Crystal; Space group; Method; Cobalt site moment [μ_B]
CaCoSi4O10; Ccce, orthorhombic; r2SCAN+U; 2.56